Simulation summary

r2SCAN's bands fitted to HSE06's (with spin-orbit coupling) predicts that Cd5SeS4 [R3m, rhombohedral] has a HSE06+SOC band gap of the bands used of 1.60 eV.
r2SCAN's bands fitted to HSE06's (with spin-orbit coupling) gives kesterite Cu2ZnGeS4 [I-4] (temperature: 300, bands: hse06, carriers: electrons, doping: 19) a HSE06+SOC band gap of the bands used of 1.91 eV.
r2SCAN's bands fitted to HSE06's (with spin-orbit coupling) predicts that Cu2MgGeSe4 [I-42m, tetragonal] has a HSE06+SOC band gap of the bands used of 1.18 eV.
r2SCAN's bands fitted to HSE06's (with spin-orbit coupling) gives MgCd7O8 [P3m1] a HSE06+SOC band gap of the bands used of 1.45 eV.
r2SCAN's bands fitted to HSE06's (with spin-orbit coupling) predicts that ZnGaAlO4 [Imma, orthorhombic] has a HSE06+SOC band gap of the bands used of 5.10 eV.
r2SCAN's bands fitted to HSE06's (with spin-orbit coupling) gives BeSnP2 [I-42d, tetragonal] (temperature: 600, bands: hse06, carriers: holes, doping: 19) a HSE06+SOC band gap of the bands used of 1.58 eV.
r2SCAN's bands fitted to HSE06's (with spin-orbit coupling) gives arsenopyrite-type FeAsTe a HSE06+SOC band gap of the bands used of 1.48 eV.
r2SCAN's bands fitted to HSE06's (with spin-orbit coupling) gives Ag2BeGeO4 [Pc, monoclinic] (temperature: 300, bands: hse06, carriers: holes, doping: 19) a HSE06+SOC band gap of the bands used of 2.27 eV.
r2SCAN's bands fitted to HSE06's (with spin-orbit coupling) gives Hg3BeTe4 [P-43m, cubic] a HSE06+SOC band gap of the bands used of 0.63 eV.
r2SCAN's bands fitted to HSE06's (with spin-orbit coupling) predicts that BiCd2O2(AsO4) [Cmc21] has a HSE06+SOC band gap of the bands used of 3.65 eV.
r2SCAN's bands fitted to HSE06's (with spin-orbit coupling) gives stannite CuZn2GaSe4 [I-42m] a HSE06+SOC band gap of the bands used of 1.73 eV.
r2SCAN's bands fitted to HSE06's (with spin-orbit coupling) gives Mg2CdZn2Se5 [Imm2] a HSE06+SOC band gap of the bands used of 2.40 eV.
r2SCAN's bands fitted to HSE06's (with spin-orbit coupling) gives MgZnSe2 [Pmn21, orthorhombic] a HSE06+SOC band gap of the bands used of 2.78 eV.
r2SCAN's bands fitted to HSE06's (with spin-orbit coupling) gives Rb2SiAs2 [Ibam, orthorhombic] a HSE06+SOC band gap of the bands used of 1.70 eV.
r2SCAN's bands fitted to HSE06's (with spin-orbit coupling) predicts that InBr2 (indium dibromide) [Pnna, orthorhombic] has a HSE06+SOC band gap of the bands used of 3.19 eV.
r2SCAN's bands fitted to HSE06's (with spin-orbit coupling) gives Cu2InAlSe4 [I-4, tetragonal] a HSE06+SOC band gap of the bands used of 1.46 eV.
r2SCAN's bands fitted to HSE06's (with spin-orbit coupling) predicts that Cd4Te3Se [Pmm2, orthorhombic] has a HSE06+SOC band gap of the bands used of 1.16 eV.
r2SCAN's bands fitted to HSE06's (with spin-orbit coupling) predicts that Ga2SiS [I-42d, tetragonal] has a HSE06+SOC band gap of the bands used of 2.05 eV.
r2SCAN's bands fitted to HSE06's (with spin-orbit coupling) predicts that zinc-blende gallium phosphide has a HSE06+SOC band gap of the bands used of 2.25 eV.
r2SCAN's bands fitted to HSE06's (with spin-orbit coupling) gives Cu2CdSiSe4 [Pmn21, orthorhombic] a HSE06+SOC band gap of the bands used of 1.57 eV.
r2SCAN's bands fitted to HSE06's (with spin-orbit coupling) predicts that Ga4SiSb2Se [I-42m] has a HSE06+SOC band gap of the bands used of 0.70 eV.
r2SCAN's bands fitted to HSE06's (with spin-orbit coupling) predicts that Ga4SnSb2Te [I-4] (temperature: 600, bands: hse06, carriers: electrons, doping: 19) has a HSE06+SOC band gap of the bands used of 0.52 eV.
r2SCAN's bands fitted to HSE06's (with spin-orbit coupling) gives CsLaTe2 [R-3m] a HSE06+SOC band gap of the bands used of 1.91 eV.
r2SCAN's bands fitted to HSE06's (with spin-orbit coupling) predicts that ZnBeSe2 [I-42d, tetragonal] has a HSE06+SOC band gap of the bands used of 3.44 eV.
r2SCAN's bands fitted to HSE06's (with spin-orbit coupling) gives γ-lithium metaborate a HSE06+SOC band gap of the bands used of 9.20 eV.
r2SCAN's bands fitted to HSE06's (with spin-orbit coupling) gives Al2GeTe [I-42d, tetragonal] a HSE06+SOC band gap of the bands used of 1.47 eV.
r2SCAN's bands fitted to HSE06's (with spin-orbit coupling) predicts that Hf2N2S [Immm, orthorhombic] has a HSE06+SOC band gap of the bands used of 3.19 eV.
r2SCAN's bands fitted to HSE06's (with spin-orbit coupling) gives orthorhombic magnesium silicon nitride a HSE06+SOC band gap of the bands used of 5.60 eV.
r2SCAN's bands fitted to HSE06's (with spin-orbit coupling) predicts that CaHgCd2Se4 [I-42m, tetragonal] has a HSE06+SOC band gap of the bands used of 1.73 eV.
r2SCAN's bands fitted to HSE06's (with spin-orbit coupling) predicts that Ag2GaAlSe4 [I-4] has a HSE06+SOC band gap of the bands used of 1.81 eV.
r2SCAN's bands fitted to HSE06's (with spin-orbit coupling) predicts that Ag2AlBSe4 [I-4] has a HSE06+SOC band gap of the bands used of 2.35 eV.
r2SCAN's bands fitted to HSE06's (with spin-orbit coupling) gives CsAgTe3 [C2/c] a HSE06+SOC band gap of the bands used of 0.70 eV.